DFT results

compound & symmetry & system & method & remark & result \\
\hline
NiPb$_{3}$P$_{4}$ (100) & I$\bar{4}$2m & slab thickness = 8.9 Å & PBE & - & density of electronic states g(E) within roughly 0.2 eV on either side of the Fermi level 0.436 states/eV per atom \\
B2 TiCo (110) & - & slab thickness = 4.2 Å & r2SCAN & doubtful & density of electronic states g(E) within roughly 0.2 eV on either side of the Fermi level 0.730 states/eV per atom; spin polarization near E$_{F}$ 18.88 %; largest local magnetic moment (spin contribution) 1.018 μB \\
Na3N & P6/mmm & - & PBEsol & doubtful & density of electronic states g(E) within roughly 0.2 eV on either side of the Fermi level 0.101 states/eV per atom \\
WC-type WN & - & - & PBEsol & - & density of electronic states g(E) within roughly 0.2 eV on either side of the Fermi level 0.495 states/eV per atom; ⟨v$_{F}$⟩ 7.241 10⁵ m/s \\